## tetragonal Al₃GeIr₄K (001) surface (P4/nmm)
r2SCAN+rVV10 results
E_surf: 0.17 J/m^2

## hexagonal BaCuSi (P6₃/mmc)
r²SCAN results
G: 23 GPa
elastic modulus: 61 GPa

## monoclinic neodymium orthotantalate (P2/c)
r²SCAN results
remark: 4f moments left out
magnetic moment per atom: 0.00 Bohr magnetons per atom

## tetragonal CMn₂ (001) surface (I4₁/amd)
r²SCAN results
E_vac − EF: 4.42 eV

## cubic Ge₄O₄Pd (F4̄3m)
r2SCAN+rVV10 results
volume: 23.7 A^3/atom

## NiPt2Si6 (Immm)
r²SCAN results
theoretical band gap Eg: 0.00 eV

## Ni2Nb9S6 (P-62m), (21-30) surface, no spin
r2SCAN+rVV10 results
E_surf: 1.58 J/m^2

## rhombohedral Ba₂Cs₂O₄Sr (R3̄m)
r2SCAN+rVV10 results
E_form: -2.31 eV atom⁻¹